Calculations on a (12̄1)-oriented surface of Rb₃As₄OBr₂Cl₄F₇ [P1] with DFT (r2SCAN) yield a surface energy of 0.09 J/m².
Calculations on a (001)-oriented surface of nitrosyl tetrafluoroborate [P2₁2₁2₁] with r2SCAN+D3 yield a surface energy of 0.18 J/m².
With DFT (r2SCAN), we obtain for a (100)-oriented surface of CuLiSe [F4̄3m] a surface energy of 0.38 J/m².
Calculations on a (021)-oriented surface of Sn₃MoTa₆Hf₂ [Cccm] with DFT (r2SCAN) yield a surface energy of 1.88 J/m².
With DFT (r2SCAN), we obtain for a (114)-oriented surface of manganese monoboride [I4₁/amd] a surface energy of 2.69 J/m².
Calculations on a (110)-oriented surface of Zn₂MgY [Fm3̄m] with DFT (r2SCAN) yield a surface energy of 1.23 J/m².
With DFT (r2SCAN), we obtain for a (111̄)-oriented surface of MgSr₂TeO₆ [C2/m] a surface energy of 1.44 J/m².
With r2SCAN+rVV10, we obtain for a (301̄)-oriented surface of HfTeS [P2/m] a surface energy of 0.24 J/m².
Calculations on a (001)-oriented surface of Hf₃CN [C2/m] with DFT (r2SCAN) yield a surface energy of 2.36 J/m².
With r2SCAN+rVV10, we obtain for a (001)-oriented surface of W₂Hf₂BaK₃O₁₂ [P4̄m2] a surface energy of 1.32 J/m².
With r2SCAN+rVV10, we obtain for a (110)-oriented surface of TlCs₂AsTe₃ [P2₁3] a surface energy of 0.27 J/m².
With DFT (r2SCAN), we obtain for a (101̄0)-oriented surface of tungsten triboride [P3̄m1] a surface energy of 3.17 J/m².
Calculations on a (101̄8)-oriented surface of Al₃Mg₄ScB₁₆ [P6/mmm] with DFT (r2SCAN) yield a surface energy of 2.15 J/m².
Calculations on a (100)-oriented surface of caesium metaphosphate [P4̄2₁c] with DFT (r2SCAN) yield a surface energy of 0.32 J/m².
Calculations on a (111)-oriented surface of HgAs₂ [Pna2₁] with DFT (r2SCAN) (remark: may be polar) yield a surface energy of 0.38 J/m².
Calculations on the (001) surface of Nb4NiGe [I422] (no spin) with DFT (r2SCAN) yield a surface energy of 2.60 J/m².
With DFT (r2SCAN), we obtain for a (101̄3)-oriented surface of Ti₄SiC₃ MAX phase a surface energy of 2.83 J/m².
Calculations on the (401) surface of InSbTe [Pnma] with r2SCAN+rVV10 yield a surface energy of 0.51 J/m².
With DFT (r2SCAN), we obtain for a (001)-oriented surface of BiSn₃Hg₄Ra₈ [Pmm2] a surface energy of 0.28 J/m².
With DFT (r2SCAN), we obtain for a (100)-oriented surface of molybdenum oxide tetrafluoride [P4/n] a surface energy of 0.06 J/m².
With DFT (r2SCAN), we obtain for a (100)-oriented surface of GaMnFe₂ [Fm3̄m] (remark: perhaps lowered by a distortion) a surface energy of 1.51 J/m².
With DFT (r2SCAN), we obtain for a (001)-oriented surface of Hf₃ScCsO₈ [Cm] (remark: may be polar) a surface energy of 1.16 J/m².
With r2SCAN+rVV10, we obtain for the (03-32) surface of Ag2Mg5Cd3I18 [P321] a surface energy of 0.22 J/m².
With DFT (r2SCAN), we obtain for a (110)-oriented surface of MoMg₂O₄ [Fd3̄m] a surface energy of 1.31 J/m².
With DFT (r2SCAN), we obtain for a (013)-oriented surface of Ir₄Si₃As [Pm] a surface energy of 1.91 J/m².
With DFT (r2SCAN), we obtain for a (110)-oriented surface of Al₃Mg [Pm3̄m] a surface energy of 0.97 J/m².
With r2SCAN+rVV10, we obtain for a (101)-oriented surface of Cd₂HgMgSe₄ [I4̄2m] a surface energy of 0.60 J/m².
Calculations on a (101̄3)-oriented surface of AlOs₃Sc₂ [P6₃/mmc] with DFT (r2SCAN) yield a surface energy of 2.18 J/m².
With r2SCAN+rVV10, we obtain for a (211)-oriented surface of GaCuSi₂As₄ [I4̄] a surface energy of 0.97 J/m².
With DFT (r2SCAN), we obtain for a (001)-oriented surface of Sc₅GeTe₄ [I4/m] a surface energy of 0.44 J/m².
With DFT (r2SCAN), we obtain for a (202̄1)-oriented surface of Cr₃C₂N [P6̄2m] (NSP calculation) a surface energy of 3.66 J/m².
With r2SCAN+rVV10, we obtain for a (21̄1̄6)-oriented surface of Zr₂Te₃ [R3̄] a surface energy of 0.72 J/m².